When titanium substituted for silicon at the (114)[1-10] symmetrical tilt grain boundary in C11b-structured WSi2 (ground-state solute position, one solute per 0.82 nm² of boundary) is calculated with r2SCAN meta-GGA, the solute-to-nearest-Si distance for the Ti solute is 2.32 Å, the solute-to-nearest-W distance for the Ti solute is 2.61 Å, the Bader charge of the Ti solute is 1.18 e and the volume of the Voronoi polyhedron around the Ti solute is 14.4 Å^3.
When Ti substituting for Co at the Σ11 (113)[1-10] symmetric tilt grain boundary in fluorite CoSi2 (most stable site, one solute atom per 0.94 nm²) is calculated with r2SCAN meta-GGA, the solute-to-nearest-Si distance for the Ti solute is 2.47 Å, the solute-to-nearest-Co distance for the Ti solute is 2.72 Å, the Bader charge of the Ti solute is 1.26 e and the volume of the Voronoi polyhedron around the Ti solute is 13.4 Å^3.